{"compound": "Ca4AsSbO", "space_group": "I4mm", "system": "+1.6% (100) biaxial strain, out-of-plane dimension fixed", "method": "HSE06 hybrid DFT", "min. optical phonon freq. at Γ (imag. as negative) [cm⁻¹]": 86.38}
{"compound": "NbNi4", "space_group": "I4/m", "method": "MACE-MPA-0 (machine-learned potential)", "volume per atom [Å3/atom]": 12.2}
{"compound": "TiSi5C6", "space_group": "P3m1", "method": "r²SCAN+SOC", "ΔEf [eV/atom]": -0.30}
{"compound": "Cu2CdPbS2Te2", "space_group": "Fmm2", "system": "P = 2 GPa", "method": "r2SCAN meta-GGA", "min. optical phonon freq. at Γ (imag. as negative) [cm⁻¹]": 44.42}